Formula & Space group & Case & Method & Result \\
\hline
Ti$_{2}$Rh & I4/mmm & at 2.5 GPa & PBEsol & mean atomic volume 14.7 Å3/atom \\
BaSi$_{7}$P$_{10}$ & P1 & -1.6% biaxial strain in the (001) plane & PBEsol & harmonic mean of the directional hole effective masses 0.750 m_e; strain energy 4.673 meV per atom; average in-plane stress (tensile positive) -2.316 GPa \\